First-principles data

Crystal	Symmetry	System	Functional	Remark	Result
W₂VReTe₈	Imm2, no. 44	-	r2SCAN+rVV10	-	average volume per atom 25.6 Å3/atom
HgZn₂S₃	R3, no. 146	point defect Vac(S)× (site 1 of 4), 24-atom cell	DD-r2SCANH+SOC	-	computed maximum gap around the Fermi energy 2.473 eV; computed energy gap between occupied and unoccupied states 2.473 eV
ThAsS	P4/nmm, no. 129	point defect Vac(As)×, 24-atom cell	PBEsol	doubtful	mean density of states in a window of roughly ±0.4 eV centred on E_F 0.433 states/eV per atom
ScSnO₂	R-3m, no. 166	(11-20) surface plane, 8.0 Å film	HSE06	doubtful	work function Φ 3.38 eV
B₆C	R-3m, no. 166	point defect Ge(B) (next to 1 C), 1 in 48	r2SCAN	-	energy of substitution 2.78 eV
KLaHfZrO₆	Cm, no. 8	-	r2SCAN-L	doubtful: the cell and its end members may not have kept one structure	mixing energy relative to KLaZr₂O₆ and KLaHf₂O₆ in the C2/m structure 0.369 meV/atom
Pb₃Se₂Te	P-3m1, no. 164	(11-20) surface plane, 4.4 Å film	HSE06	-	computed lowest direct band-gap energy E_dir 2.128 eV
Ca₂Ti₂S₅O	Fmm2, no. 42	-	MACE-MPA-0 (machine-learned potential)	-	average volume per atom 18.9 Å3/atom
Hf₂AuSi₂	P4/mbm, no. 127	-	PBEsol	-	average volume per atom 16.6 Å3/atom
Gd₂Te₃	Pnma, no. 62	(100) surface plane, 11.9 Å film	PET-OMat-S (machine-learned potential)	-	E_surf 0.25 J/m^2
Au6Ag5Cu	Immm	(001) surface, 18.2 Å film	LDA	-	work function Φ 4.96 eV
ZrTe	P4/nmm, no. 129	2D sheet, 2 layers	vdW-DF3-opt2	-	work function Φ 3.84 eV